Calculated properties

compound & symmetry & method & result \\
\hline
Ni2B & Fddd & DFT-r2SCAN & average Ni Bader charge 0.11 e; average B Bader charge -0.22 e \\
orthorhombic Ti2AuZn3 & Fmmm, #69 & DFT-r2SCAN & average Ti Bader charge 1.29 e; average Au Bader charge -1.47 e; average Zn Bader charge -0.37 e \\
cubic Fr2LiTlF6 & Fm-3m, #225 & DFT-r2SCAN & average Fr Bader charge 0.94 e; average Li Bader charge 0.94 e; average Tl Bader charge 1.88 e; average F Bader charge -0.78 e \\
monoclinic Na2SnF4 & C2/c, #15 & DFT-r2SCAN & average Na Bader charge 0.90 e; average Sn Bader charge 1.55 e; average F Bader charge -0.84 e \\